Simulation summary

| formula | space group | case | theory | scalar surface stress ½ Tr f (positive if tensile) [N/m] |
|---|---|---|---|---|
| SrCa2Ag2Al7(10-11) slab | R-3m | terminated by half a layer of Sr over Al | r2SCAN | 1.0 |
| AlCr2Se4(1 1 1) slab | Fd-3m | terminated by half a layer of Cr over Al | r2SCAN | 0.1 |